Simulation summary

formula & case & theory & remark & isotropic ¹⁷O hyperfine coupling a [MHz] & axial ¹⁷O hyperfine coupling b (A∥ = a + 2b) [MHz] & net spin on the atom (in its Voronoi cell) [electrons] \\
\hline
monoclinic hafnium(IV) oxide & sulfur-on-oxygen substitution neighboring a sulfur-on-oxygen substitution, charge +1, spin 1/2, on the O site with 3 Hf at a mean 2.08 Å and the O site with 3 Hf at a mean 2.08 Å, about C1 symmetry, nucleus: O with 4 Hf at 2.14 to 2.26 Å, 2.97 Å from the atom with the most spin & PBEsol on HSE06 geometries & this charge is never the stable one & -8.42 & -2.53 & 0.020 \\